DFT results

crystal; symmetry; functional; remark; calculated band gap [eV]
Ca16N8BrF7; P-1; HSE06 hybrid DFT; -; 3.1
ZrNbC; Pnma; r2SCAN meta-GGA; -; 0.0
Bi3 O6 Sm1; Ia-3; HSE06 hybrid DFT; 4f levels left out; 3.6
RbSbTe2; R-3m; HSE06 hybrid DFT; -; 1.2
Zn8Se7S; F-43m; an optimally tuned hybrid with spin-orbit coupling; -; 2.9
La2Pd12Si7; P-3; r2SCAN meta-GGA; -; 0.0
La16Bi15GaO48; R3; HSE06 hybrid DFT; -; 4.1
YBO3; Cmcm; an optimally tuned hybrid with spin-orbit coupling; -; 8.5
Bi1 O22 Ru1 Sr4 V6; P1; r2SCAN meta-GGA; -; 0.6
Mn1 Pt4 Zn3; P4/mmm; r2SCAN meta-GGA; -; 0.0
Bi3 Nb12 O36 Ru1; P1; HSE06 hybrid DFT; -; 2.7
Al3 Ga3 Ta2; P-4m2; r2SCAN meta-GGA; -; 0.0